Task: estimate the rev-vdW-DF2 result for I in place of one Si atom 2.8 Å below the Si/Ti-terminated C54-TiSi2(131) surface (axes a < b < c) (remark: this method missed its lab check on pure metals).
Answer: substitution energy of I for Si (I referenced to gas-phase HI minus ½ H2, Si to solid Si) 2.07 eV and impurity segregation energy, E(this site) − E(same site type 4.6 Å deep) 0.05 eV

Task: estimate the r2SCAN+rVV10 on rescaled rev-vdW-DF2 geometries result for substitutional Ta on one Si site 5.6 Å below the Si-terminated ZrSi2(021) surface (c < a < b setting, Ta moves off the lattice site on relaxation) (remark: the same calculation in rev-vdW-DF2 missed its lab check on pure metals).
Answer: reaction energy ΔE for host + Ta(s) → Ta-substituted host + Si(s) 1.91 eV

Q: What does RPBE on rescaled rev-vdW-DF2 geometries give for substitutional Cu at the Ti site 0.4 Å below the Si/Ti-terminated TiSi(210) surface (lattice constants b < c < a) (remark: the same calculation in rev-vdW-DF2 missed its lab check on pure metals)?
A: The reaction energy ΔE for host + Cu(s) → Cu-substituted host + Ti(s) is 1.31 eV and the impurity segregation energy, E(this site) − E(same site type 5.1 Å deep) is -1.44 eV.

Task: estimate the rev-vdW-DF2 result for Zr in place of one W atom 3.1 Å below the Si-terminated tetragonal WSi2(112) surface (remark: this method missed its lab check on pure metals).
Answer: reaction energy ΔE for host + Zr(s) → Zr-substituted host + W(s) -0.06 eV and impurity segregation energy, E(this site) − E(same site type 5.1 Å deep) -0.34 eV

Task: estimate the rev-vdW-DF2 result for substitutional Ti on the Ta site 0.9 Å below the N-terminated ε-TaN(10-11) surface (remark: this method missed its lab check on pure metals).
Answer: reaction energy ΔE for host + Ti(s) → Ti-substituted host + Ta(s) -0.79 eV and impurity segregation energy, E(this site) − E(same site type 3.3 Å deep) -0.07 eV

Q: What does rev-vdW-DF2 give for substitutional Nb at the Si site 4.2 Å below the Si-terminated (011) surface of MnP-type RhSi (cell edges b₀ < a₀ < c₀) (remark: this method missed its lab check on pure metals; a whole plane shifted sideways, so it may depend on the slab's size)?
A: The reaction energy ΔE for host + Nb(s) → Nb-substituted host + Si(s) is 2.15 eV.

Q: What does RPBE on rescaled rev-vdW-DF2 geometries give for I substituting for one Ni atom 5.2 Å beneath the (100) surface of ferromagnetic Ni (remark: the same calculation in rev-vdW-DF2 missed its lab check on pure metals)?
A: The substitution energy with I referenced to HI(g) − ½ H2(g) and Ni to ferromagnetic bulk Ni is 2.67 eV.

Task: estimate the PBEsol on r2SCAN geometries result for Y at an W site in a-Ni55W45 (mean across local environments, one per site) (remark: not checked against measurements; a learned potential made the glass; only 1 site gave a value).
Answer: substitutional energy with respect to bulk yttrium and bulk tungsten 0.31 eV

Q: What does RPBE on rescaled rev-vdW-DF2 geometries give for the Si-terminated IrSi(011) slab with one Ir atom substituted for Si in its uppermost atomic plane (cell edges b₀ < a₀ < c₀) (remark: the same calculation in rev-vdW-DF2 missed its lab check on pure metals)?
A: The reaction energy ΔE for host + Ir(s) → Ir-substituted host + Si(s) is 2.48 eV.

Task: estimate the PBEsol on r2SCAN geometries result for Ti at an W site in a-W50Si20N30 (mean across local environments, one per site) (remark: not checked against measurements; a learned potential made the glass).
Answer: substitutional energy with respect to bulk titanium and bulk tungsten -1.88 eV

Q: What does RPBE on rescaled rev-vdW-DF2 geometries give for Sb substituting for one Ru atom in the top layer of the Al/Ru-terminated RuAl(110) surface (remark: the same calculation in rev-vdW-DF2 missed its lab check on pure metals)?
A: The substitution energy of Sb for Ru (Sb referenced to gas-phase SbH3 minus 3/2 H2, Ru to solid Ru) is -1.76 eV and the impurity segregation energy, E(this site) − E(same site type 4.2 Å deep) is -2.51 eV.

Q: What does RPBE on r2SCAN geometries give for Sn at an Ta site in a-Ta39Al14N47 (mean across local environments, one per site) (remark: not checked against measurements; a learned potential made the glass)?
A: The substitutional energy with respect to bulk tin and bulk tantalum is 2.85 eV.

Q: What does RPBE on rescaled rev-vdW-DF2 geometries give for Mo(100) with one top-layer Mo atom replaced by Sb (remark: the same calculation in rev-vdW-DF2 missed its lab check on pure metals)?
A: The substitution energy of Sb for Mo (Sb referenced to gas-phase SbH3 minus 3/2 H2, Mo to solid Mo) is -2.95 eV and the impurity segregation energy, E(this site) − E(same site type 4.6 Å deep) is -3.15 eV.

Task: estimate the RPBE on rescaled rev-vdW-DF2 geometries result for substitutional Cu at the Ti site 5.1 Å below the Si/Ti-terminated Ti5Si3(0001) surface (remark: the same calculation in rev-vdW-DF2 missed its lab check on pure metals).
Answer: reaction energy ΔE for host + Cu(s) → Cu-substituted host + Ti(s) 1.82 eV

Q: What does r2SCAN+rVV10 on rescaled rev-vdW-DF2 geometries give for the TiN(100) surface with one Ti atom 0.2 Å below it replaced by Sb (Sb moves off-site on relaxation) (remark: the same calculation in rev-vdW-DF2 missed its lab check on pure metals)?
A: The substitution energy of Sb for Ti (Sb referenced to gas-phase SbH3 minus 3/2 H2, Ti to solid Ti) is 3.10 eV and the impurity segregation energy, E(this site) − E(same site type 4.2 Å deep) is -4.07 eV.

Q: What does PBEsol on r2SCAN geometries give for Bi at an W site in a-WSi2 (mean across local environments, one per site) (remark: not checked against measurements; a learned potential made the glass)?
A: The substitutional energy with respect to bulk bismuth and bulk tungsten is 3.62 eV.